First-principles data

According to PBEsol, cubic CoPd7 in Fm-3m has an average DOS within approximately ±0.2 eV of the Fermi level of 1.643 states/eV per atom, a spin polarization near E_F of -50.41 %, a polycrystalline shear modulus in the Voigt-Reuss-Hill approximation of 70.33 GPa, a Young's modulus (Voigt–Reuss–Hill average) of 189.3 GPa, an elastic stiffness c11 of 260.6 GPa and an elastic stiffness c12 of 176.3 GPa.

At the BEEF-vdW level, Pd5AuBi4 in Immm (at 6 GPa) shows an average DOS within approximately ±0.2 eV of the Fermi level of 0.451 states/eV per atom.

At the LAK level, cubic TaRuPd4 in F-43m shows an average DOS within approximately ±0.2 eV of the Fermi level of 0.564 states/eV per atom, a spin polarization near E_F of -11.63 % and a max. atomic spin moment m_s of 1.868 Bohr magnetons.

According to HSE06, monoclinic InNi3Sn3 in Cm has an average DOS within approximately ±0.2 eV of the Fermi level of 0.352 states/eV per atom.

According to HSE06, LaTa2Si2C in P4/mmm has an average DOS within approximately ±0.2 eV of the Fermi level of 0.391 states/eV per atom.

At the LDA level, tetragonal TiTe3 in P4/mmm (with the lattice vectors of SnTe3) shows an average DOS within approximately ±0.2 eV of the Fermi level of 1.307 states/eV per atom, a spin polarization near E_F of 73.48 % and a max. atomic spin moment m_s of 1.333 Bohr magnetons.

At the r²SCAN level, CaMgGa2Al in I-4m2 shows an average DOS within approximately ±0.2 eV of the Fermi level of 0.216 states/eV per atom.

At the HSE06 level, trigonal Al3NAs2 in P-3m1 shows an average DOS within approximately ±0.2 eV of the Fermi level of 0.196 states/eV per atom.

At the LAK level, monoclinic SnSTe in P2/m shows an average DOS within approximately ±0.2 eV of the Fermi level of 0.120 states/eV per atom.

According to r²SCAN+rVV10, RuZn4Cd2 in I4/mmm has an average DOS within approximately ±0.2 eV of the Fermi level of 0.392 states/eV per atom.

According to PBEsol, monoclinic Pt2Cu3Au3 in Pm (33% unlike-species pairs, Pm ordering) has an average DOS within approximately ±0.2 eV of the Fermi level of 0.388 states/eV per atom and a configurational energy relative to the ordered P2/m structure containing 67% unlike pairs of 45.70 meV/atom.

At the SCAN level, trigonal NiPd3InSb in P3m1 shows an average DOS within approximately ±0.2 eV of the Fermi level of 0.540 states/eV per atom.